Ta<sub>4</sub>InC<sub>2</sub>As (space group P-6m2), substitutional silicon on the arsenic site (SiAs), 1 out of 4 by DFT (r2SCAN) -> substitution energy 0.40 eV
MoReSn<sub>2</sub>S<sub>8</sub> (space group P1), substitutional antimony on the tin site (SbSn) (site 1 of 2), 1 out of 6 by r2SCAN+rVV10 -> substitution energy 0.62 eV
MgMnIn<sub>4</sub>Se<sub>8</sub> (space group R3m), substitutional sulfur on the selenium site (SSe) (next to 3 In and 1 Mg), 1 out of 16 by DFT (r2SCAN) (remark: not the ground state) -> substitution energy -0.22 eV
TaSn<sub>3</sub>S<sub>4</sub>Se<sub>4</sub> (space group Pm), substitutional tellurium on the selenium site (TeSe) (site 1 of 3), 1 out of 8 by mBEEF (remark: doubtful: it includes the strain energy of another functional's geometry) -> substitution energy 0.40 eV
chalcopyrite copper aluminum disulfide, substitutional selenium on the copper site (SeCu), 1 out of 8 by PET-OMat-S (machine-learned potential) -> substitution energy 2.39 eV
CaNbIr<sub>2</sub>Al (space group I-4m2), substitutional tin on the aluminum site (SnAl), 1 out of 5 by PET-MAD-S 1.6 (machine-learned potential) -> substitution energy 0.74 eV
La<sub>2</sub>Ni<sub>2</sub>GeAs (space group P-6m2), substitutional calcium on the lanthanum site (CaLa), 1 out of 8 by hybrid DFT (HSE06) (remark: doubtful: it includes the strain energy of another functional's geometry) -> substitution energy 1.05 eV
C54-titanium disilicide, substitutional silver on the titanium site (AgTi), 1 out of 12 by r2SCAN+SOC -> substitution energy 3.80 eV